First-principles data

Q: What does ωB97M-V/SMD//B3LYP-D4 give for the aqueous cleavage of the Si-N bond of SiCl(OH)2-NHSiH3 (a cluster model of nitride with leftover Cl) by H3PO4 with H3O⁺ (3 further explicit waters, etchant at 1 mol/L, its parts already together, associative path) (remark: this method missed its lab check; ωB97M-V's Si-N barriers are far below those from measured etch rates)?
A: The Gibbs free energy barrier at 25 °C (largest rise from the reactants or any preceding minimum) is 32.8 kJ/mol and the log₁₀(k_TST/s⁻¹) per bond (25 °C, [preassociated etchant] = 1 M) is 7.0.